When Ni$_2$Ag$_3$ (R$\bar{3}$m) is calculated with EAM (force field), the shear modulus (Hill average) is 38.28 GPa, the Young's modulus (Hill average) is 103.8 GPa, the elastic constant C11 is 184.4 GPa, the elastic constant C12 is 93.00 GPa, the elastic constant C13 is 82.88 GPa and the elastic constant C33 is 195.5 GPa. We ran PET-OMat-S+D3(BJ) (machine-learned potential) on Hf$_3$SeS$_4$Te (P1) and found that its shear modulus (Hill average) is 25.24 GPa, its Young's modulus (Hill average) is 60.25 GPa, its highest zone-centre vibration of the computed cell is 311.4 cm⁻¹, its energy of mixing from Hf3Se5Te and Hf3S5Te in the R3 structure is 0.744 meV/atom and its Poisson's ratio (Hill average) is 0.194. We ran r2SCAN meta-GGA on MgPb$_3$Ga$_4$O$_{10}$ (P1) and found that its shear modulus (Hill average) is 33.47 GPa, its Young's modulus (Hill average) is 85.47 GPa, its Poisson's ratio (Hill average) is 0.277, its longitudinal speed of sound in a polycrystal is 3.990 km/s and its transverse speed of sound in a polycrystal is 2.216 km/s. When Hg$_3$Zn$_3$Se$_5$Te (P3m1) is calculated with PET-OMAD-S (machine-learned potential), the shear modulus (Hill average) is 17.77 GPa, the Young's modulus (Hill average) is 47.92 GPa, the elastic constant C11 is 73.96 GPa, the elastic constant C12 is 42.28 GPa, the elastic constant C13 is 36.56 GPa and the elastic constant C33 is 97.71 GPa. When Ra$_2$CdSeO$_6$ (Fm$\bar{3}$m) is calculated with PET-MAD-S 1.6 (machine-learned potential), the shear modulus (Hill average) is 64.10 GPa, the Young's modulus (Hill average) is 161.0 GPa, the elastic constant C11 is 185.1 GPa, the elastic constant C12 is 72.15 GPa, the elastic constant C44 is 69.77 GPa and the Poisson's ratio (Hill average) is 0.256. We ran PET-OMAD-S (machine-learned potential) on alpha-CdSO4 (Pmn21) (at 8 GPa) and found that its shear modulus (Hill average) is 31.07 GPa, its Young's modulus (Hill average) is 85.39 GPa, its Poisson's ratio (Hill average) is 0.374, its longitudinal speed of sound in a polycrystal is 5.468 km/s, its transverse speed of sound in a polycrystal is 2.453 km/s and its elastic Debye temperature is 368.5 K. We ran PET-OMat-S (machine-learned potential) on Hf$_6$Ag$_5$Au (Cmm2) and found that its shear modulus (Hill average) is 54.90 GPa, its Young's modulus (Hill average) is 142.2 GPa, its Poisson's ratio (Hill average) is 0.295, its longitudinal speed of sound in a polycrystal is 3.850 km/s, its transverse speed of sound in a polycrystal is 2.075 km/s and its elastic Debye temperature is 255.7 K. We ran EAM (force field) on MgMoPt$_6$ (P4/mmm) and found that its shear modulus (Hill average) is 42.59 GPa, its Young's modulus (Hill average) is 119.4 GPa, its elastic constant C11 is 241.5 GPa, its elastic constant C12 is 188.5 GPa, its elastic constant C13 is 181.5 GPa and its elastic constant C33 is 230.5 GPa. We ran PET-OMAD-S (machine-learned potential) on HgMgS$_2$ (P3m1) and found that its shear modulus (Hill average) is 14.79 GPa, its Young's modulus (Hill average) is 40.84 GPa, its elastic constant C11 is 79.10 GPa, its elastic constant C12 is 51.67 GPa, its elastic constant C13 is 41.03 GPa and its elastic constant C33 is 86.77 GPa. We ran PET-OMAD-S (machine-learned potential) on CuPt$_3$Cd$_8$ (Pm$\bar{3}$m) and found that its shear modulus (Hill average) is 11.68 GPa, its Young's modulus (Hill average) is 33.56 GPa, its highest zone-centre vibration of the computed cell is 168.7 cm⁻¹, its energy of mixing from PtCd2 and CuCd2 in the Fm-3m structure is 2.102 meV/atom, its Poisson's ratio (Hill average) is 0.436 and its longitudinal speed of sound in a polycrystal is 3.172 km/s. We ran DFT (PBEsol) on SnBiF$_5$ (C2/c) and found that its shear modulus (Hill average) is 9.60 GPa, its Young's modulus (Hill average) is 25.43 GPa, its Poisson's ratio (Hill average) is 0.325, its longitudinal speed of sound in a polycrystal is 2.759 km/s and its transverse speed of sound in a polycrystal is 1.407 km/s. We ran DFT (PBEsol) on Zn$_2$Cd$_3$HgO$_6$ (P1) and found that its shear modulus (Hill average) is 19.11 GPa, its Young's modulus (Hill average) is 54.29 GPa, its highest zone-centre vibration of the computed cell is 502.1 cm⁻¹, its energy of mixing from ZnCd2O3 and ZnHg2O3 in the Cc structure is 0.485 meV/atom, its Poisson's ratio (Hill average) is 0.421 and its longitudinal speed of sound in a polycrystal is 4.401 km/s. When CsKAg$_2$ZrS$_4$ (P2) is calculated with DFT (PBEsol), the shear modulus (Hill average) is 9.88 GPa, the Young's modulus (Hill average) is 26.30 GPa, the highest zone-centre vibration of the computed cell is 372.8 cm⁻¹, the energy of mixing from K2Ag2ZrS4 and Cs2Ag2ZrS4 in the C222 structure is 2.897 meV/atom, the Poisson's ratio (Hill average) is 0.331 and the longitudinal speed of sound in a polycrystal is 3.063 km/s. When KTl3F4 (Pm) is calculated with DFT (PBEsol), the shear modulus (Hill average) is 7.35 GPa, the Young's modulus (Hill average) is 19.61 GPa, the Poisson's ratio (Hill average) is 0.334, the longitudinal speed of sound in a polycrystal is 2.006 km/s, the transverse speed of sound in a polycrystal is 1.002 km/s and the elastic Debye temperature is 122.0 K. We ran DFT (PBEsol) on Cs4SeTe (P4/mmm) and found that its shear modulus (Hill average) is 4.80 GPa, its Young's modulus (Hill average) is 12.77 GPa, its elastic constant C11 is 18.45 GPa, its elastic constant C12 is 9.90 GPa and its elastic constant C13 is 8.54 GPa. When Zr$_2$PdNiCu$_2$In$_2$ (P$\bar{4}$m2) is calculated with MACE-MPA-0 (machine-learned potential), the shear modulus (Hill average) is 49.78 GPa, the Young's modulus (Hill average) is 131.8 GPa, the elastic constant C11 is 208.1 GPa, the elastic constant C12 is 56.56 GPa, the elastic constant C13 is 107.6 GPa and the elastic constant C33 is 160.9 GPa.